{"formula": "lanthanum cobalt silicide La2Co2Si", "sg": "R-3m", "xc": "r2SCAN+SOC", "average DOS within approximately ±0.4 eV of the Fermi level [states/eV per atom]": 0.973}
{"formula": "Mg-Rh-Zn compound Mg3Rh2Zn4", "sg": "C2/m", "xc": "PET-OMat-S (machine-learned potential)", "volume per atom [Å3/atom]": 15.4}
{"formula": "Ag2RaSe4Si", "sg": "I222", "case": "(001) slab, slab thickness = 12.5 Å", "xc": "r2SCAN", "surface energy σ [J/m2]": 0.31}
{"formula": "Ca3YZr2N6", "case": "(010) film, about 10 Å thick ({11-20} on the underlying hexagonal axes), with Sr for the outermost Ca", "xc": "GAM", "electron work function [eV]": 3.28}
{"formula": "Mo5RuIrAl", "sg": "Pmm2", "case": "neutral Ir vacancy, 32-atom cell", "xc": "SCAN+rVV10", "average DOS within approximately ±0.4 eV of the Fermi level [states/eV per atom]": 0.700}
{"formula": "CdPt10SbSi2", "sg": "I4/mmm", "xc": "PBEsol", "formation energy [eV/atom]": -0.47}
{"formula": "ordered In0.5Al0.5P0.5Sb0.5", "sg": "R3m", "xc": "r2SCAN+D3(BJ)-ATM", "calculated HOMO-LUMO gap [eV]": 0.000}
{"formula": "BaBiO3 (barium bismuth oxide)", "sg": "R3", "case": "tin at the bismuth position (SnBi) (site 2 of 2), substituted fraction x = 1/8", "xc": "HSE06", "calculated width of the largest electronic gap close to E_F [eV]": 1.303, "calculated HOMO-LUMO gap [eV]": 1.162, "total spin moment m_s of the cell [μB]": 1, "maximum spin magnetic moment on a single atom [μB]": 0.152}
{"formula": "Ta3Mo5", "sg": "I4mm", "xc": "r2SCAN+SOC", "average DOS within approximately ±0.4 eV of the Fermi level [states/eV per atom]": 0.508}
{"formula": "HfTiTa2Ge2", "sg": "I4mm", "case": "(100) surface, 5.7 Å film", "xc": "PBEsol", "surface energy σ [J/m2]": 2.46}
{"formula": "potassium titanium fluoride K2TiF5", "sg": "Immm", "case": "(100) slab, slab thickness = 4.0 Å", "xc": "r2SCAN", "ionization potential [eV]": 1.87}
{"formula": "Sr-Pt-Ga-Al compound SrPt2GaAl", "sg": "I-4m2", "xc": "PBEsol", "formation energy [eV/atom]": -0.88}
{"formula": "Nb6VPt", "sg": "I4/mmm", "xc": "PET-OMAD-S (machine-learned potential)", "remark": "without LO-TO splitting", "highest phonon wavenumber at q = 0 (without LO–TO splitting) [1/cm]": 228}
{"formula": "Hf2N7OTaZr5", "sg": "P1", "case": "far configuration", "xc": "PBEsol", "average DOS within approximately ±0.4 eV of the Fermi level [states/eV per atom]": 0.309}
{"formula": "Br2Cl4Cs2Hf", "sg": "C2/m", "case": "(010) slab, slab thickness = 14.7 Å", "xc": "HSE06", "surface energy σ [J/m2]": 0.13}
{"formula": "ordered MoS0.25Se0.25Te1.5", "sg": "P1", "case": "scandium at the molybdenum position (ScMo) (site 2 of 4), substituted fraction x = 1/16", "xc": "r2SCAN+rVV10", "substitutional energy [eV]": -1.68}